Cs5FeO4 (space group P21/c, #14) / r2SCAN+U+rVV10 / B_0 28 GPa
CoYZn2 (space group Cmcm, #63) / r²SCAN / N_4d(E_F) of Y in states/(eV·Y atom) 0.55 / N_3d(E_F) of Co in states/(eV·Co atom) 0.63 / N_3d(E_F) of Zn in states/(eV·Zn atom) 0.011
H3LiSe2 (space group C2/m, #12) / r2SCAN + SOC / spin-orbit-induced spin splitting in the valence band 0.00 meV / linear-in-k valence-band spin-splitting parameter 0.00 eV Å / spin-splitting energy ΔE (CB) 0.00 meV / k-linear conduction-band spin-splitting coefficient 0.00 eV Å
AlCuPtSc (space group F-43m, #216) / r²SCAN / absorptive part of the interband relative permittivity at 3 eV 7.9 / absorptive part of the interband relative permittivity at 5 eV 9.0
CdF6HgK2 (space group P21/c, #14) / r²SCAN / fluorine 2p occupation number per atom 5.8 / F 2p-band center vs. VBM (occupied states) -2.29 eV
Ca3SiZn3 (space group C2/m, #12) / r²SCAN / zinc 3d occupation number per atom 10 / occupied Zn 3d band centre relative to E_F -7.41 eV / silicon 3p occupation number per atom 4.2 / occupied Si 3p band centre relative to E_F -2.45 eV
Au13Ge2 (space group P-1, #2) / r²SCAN / N(E_F) with SOC 0.27 per eV per atom
Ca2RhIr3Ge4 (space group P-4m2) / r²SCAN / shear modulus of elasticity 39.6 GPa / E-modulus 109 GPa / Poisson coefficient 0.37 / calculated density 9.72 g/cc / K 144 GPa / universal anisotropy 0.22